Calculated properties

PBEsol at r²SCAN's lattice predicts that B on Ge's site next to a vacancy of Si in zinc-blende SiGe (F-43m) (an ordered alloy, charge +1, C3v symmetry) has an average B–Si bond length (3 bonds of the defect B, 64-site supercell, single k-point) of 2.025 Å.